Simulation summary

Q: What does MACE-MPA-0 (machine-learned potential) give for Sr2RhCdN [P4/mmm] (on the lattice of Sr2RhZnN)?
A: The elastic constant C44 is 27.39 GPa, the Poisson's ratio (Hill average) is 0.294, the longitudinal speed of sound in a polycrystal is 3.970 km/s, the transverse speed of sound in a polycrystal is 2.144 km/s and the elastic Debye temperature is 250.6 K.

Q: What does PET-OMAD-S (machine-learned potential) give for Ta7Zn6 [R-3m]?
A: The elastic constant C44 is 77.52 GPa, the Poisson's ratio (Hill average) is 0.301, the longitudinal speed of sound in a polycrystal is 4.541 km/s, the transverse speed of sound in a polycrystal is 2.421 km/s and the elastic Debye temperature is 322.9 K.

Q: What does MACE-MPA-0 (machine-learned potential) give for SrCa2Cu9 [R-3m]?
A: The elastic constant C44 is 29.49 GPa, the Poisson's ratio (Hill average) is 0.319, the longitudinal speed of sound in a polycrystal is 4.102 km/s, the transverse speed of sound in a polycrystal is 2.114 km/s and the elastic Debye temperature is 274.3 K.

Task: estimate the PET-OMAD-S (machine-learned potential) result for WTa2Si2C5 [R3m].
Answer: elastic constant C44 44.18 GPa, Poisson's ratio (Hill average) 0.345, longitudinal speed of sound in a polycrystal 5.937 km/s, transverse speed of sound in a polycrystal 2.884 km/s and elastic Debye temperature 418.2 K

Task: estimate the PET-MAD-S 1.6 (machine-learned potential) result for Ta6ZrRu [I4/mmm].
Answer: elastic constant C44 60.66 GPa, Poisson's ratio (Hill average) 0.339, longitudinal speed of sound in a polycrystal 3.902 km/s, transverse speed of sound in a polycrystal 1.926 km/s and elastic Debye temperature 246.6 K

Q: What does PET-OMat-S (machine-learned potential) give for CoNi5Si3 [I-4m2] (on the lattice of CoPt5Si3)?
A: The elastic constant C44 is 40.31 GPa, the Poisson's ratio (Hill average) is 0.221, the longitudinal speed of sound in a polycrystal is 4.444 km/s, the transverse speed of sound in a polycrystal is 2.659 km/s and the elastic Debye temperature is 354.2 K.

Q: What does MACE-MPA-0 (machine-learned potential) give for LaIrCoSi2 [I-4m2]?
A: The elastic constant C44 is 83.74 GPa, the Poisson's ratio (Hill average) is 0.264, the longitudinal speed of sound in a polycrystal is 5.057 km/s, the transverse speed of sound in a polycrystal is 2.865 km/s and the elastic Debye temperature is 368.9 K.

Q: What does PET-OMAD-S (machine-learned potential) give for ordered BaMg0.75Zn0.25 [P4/mmm]?
A: The elastic constant C44 is 16.25 GPa, the Poisson's ratio (Hill average) is 0.248, the longitudinal speed of sound in a polycrystal is 2.891 km/s, the transverse speed of sound in a polycrystal is 1.673 km/s and the elastic Debye temperature is 165.7 K.

Task: estimate the SevenNet-0 (machine-learned potential) result for RuIr6Ni [P4/mmm].
Answer: elastic constant C44 95.66 GPa, Poisson's ratio (Hill average) 0.400, longitudinal speed of sound in a polycrystal 4.662 km/s, transverse speed of sound in a polycrystal 1.903 km/s and elastic Debye temperature 265.6 K

Task: estimate the rev-vdW-DF2 result for KInBiH [P3m1].
Answer: elastic constant C44 12.43 GPa, Poisson's ratio (Hill average) 0.241, longitudinal speed of sound in a polycrystal 2.605 km/s, transverse speed of sound in a polycrystal 1.522 km/s and elastic Debye temperature 163.6 K

Task: estimate the DFT (r2SCAN) result for Sc2Ir4SnGe [P4/nmm].
Answer: elastic constant C44 92.89 GPa, Poisson's ratio (Hill average) 0.308, longitudinal speed of sound in a polycrystal 4.876 km/s, transverse speed of sound in a polycrystal 2.569 km/s and elastic Debye temperature 340.6 K

Q: What does PET-OMat-S (machine-learned potential) give for BaAg2SbSi [I4mm]?
A: The elastic constant C44 is 33.36 GPa, the Poisson's ratio (Hill average) is 0.281, the longitudinal speed of sound in a polycrystal is 3.676 km/s, the transverse speed of sound in a polycrystal is 2.028 km/s and the elastic Debye temperature is 230.4 K.

Q: What does PET-OMat-S (machine-learned potential) give for V9W4 [R-3m]?
A: The elastic constant C44 is 74.40 GPa, the Poisson's ratio (Hill average) is 0.338, the longitudinal speed of sound in a polycrystal is 5.481 km/s, the transverse speed of sound in a polycrystal is 2.709 km/s and the elastic Debye temperature is 372.7 K.

Q: What does DFT (PBEsol) give for MgHg2Zn2Se5 [R3m] (on the lattice of CdHg2Zn2Se5)?
A: The elastic constant C44 is 15.18 GPa, the Poisson's ratio (Hill average) is 0.343, the longitudinal speed of sound in a polycrystal is 3.492 km/s, the transverse speed of sound in a polycrystal is 1.709 km/s and the elastic Debye temperature is 192.8 K.

Task: estimate the MACE-MPA-0 (machine-learned potential) result for Sc3Ir2Hg3 [P-62m].
Answer: elastic constant C44 35.91 GPa, Poisson's ratio (Hill average) 0.320, longitudinal speed of sound in a polycrystal 3.443 km/s, transverse speed of sound in a polycrystal 1.772 km/s and elastic Debye temperature 219.2 K

Task: estimate the PET-OMat-S (machine-learned potential) result for MnCo4Ga5 [P4/mmm].
Answer: elastic constant C44 93.75 GPa, Poisson's ratio (Hill average) 0.316, longitudinal speed of sound in a polycrystal 5.222 km/s, transverse speed of sound in a polycrystal 2.711 km/s and elastic Debye temperature 391.5 K

Q: What does PET-OMat-S (machine-learned potential) give for Hg2Zn4SeTe5 [P3m1]?
A: The elastic constant C44 is 15.86 GPa, the Poisson's ratio (Hill average) is 0.305, the longitudinal speed of sound in a polycrystal is 3.186 km/s, the transverse speed of sound in a polycrystal is 1.686 km/s and the elastic Debye temperature is 178.8 K.

Task: estimate the SevenNet-l3i5 (machine-learned potential) result for MgB2Se4 [I4/m] (on the lattice of MgB2S4).
Answer: elastic constant C44 43.02 GPa, Poisson's ratio (Hill average) 0.353, longitudinal speed of sound in a polycrystal 4.518 km/s, transverse speed of sound in a polycrystal 2.152 km/s and elastic Debye temperature 278.6 K

Q: What does PET-OMat-S (machine-learned potential) give for Hf4CuAu3Ge8 [I-42m]?
A: The elastic constant C44 is 57.59 GPa, the Poisson's ratio (Hill average) is 0.308, the longitudinal speed of sound in a polycrystal is 3.914 km/s, the transverse speed of sound in a polycrystal is 2.060 km/s and the elastic Debye temperature is 262.9 K.

Task: estimate the MACE-MPA-0 (machine-learned potential) result for YHfGe [P4/nmm].
Answer: elastic constant C44 45.28 GPa, Poisson's ratio (Hill average) 0.247, longitudinal speed of sound in a polycrystal 4.210 km/s, transverse speed of sound in a polycrystal 2.440 km/s and elastic Debye temperature 284.2 K

Q: What does PET-MAD-S 1.6 (machine-learned potential) give for SnZn5Se2Te4 [P3m1]?
A: The elastic constant C44 is 16.03 GPa, the Poisson's ratio (Hill average) is 0.298, the longitudinal speed of sound in a polycrystal is 3.607 km/s, the transverse speed of sound in a polycrystal is 1.935 km/s and the elastic Debye temperature is 210.3 K.

Q: What does AM05 give for Mg2CdBN3 [P6_3/mmc]?
A: The elastic constant C44 is 18.32 GPa, the Poisson's ratio (Hill average) is 0.373, the longitudinal speed of sound in a polycrystal is 5.981 km/s, the transverse speed of sound in a polycrystal is 2.694 km/s and the elastic Debye temperature is 376.4 K.

Q: What does SevenNet-0 (machine-learned potential) give for InAl5SbAs5 [P3m1]?
A: The elastic constant C44 is 21.09 GPa, the Poisson's ratio (Hill average) is 0.317, the Vickers hardness (empirical estimate) is 3.683 GPa, the longitudinal speed of sound in a polycrystal is 4.750 km/s, the transverse speed of sound in a polycrystal is 2.461 km/s and the elastic Debye temperature is 278.1 K.

Q: What does MACE-MPA-0 (machine-learned potential) give for MoCo5Al2 [R-3m]?
A: The elastic constant C44 is 37.87 GPa, the Poisson's ratio (Hill average) is 0.417, the longitudinal speed of sound in a polycrystal is 5.888 km/s, the transverse speed of sound in a polycrystal is 2.221 km/s and the elastic Debye temperature is 327.7 K.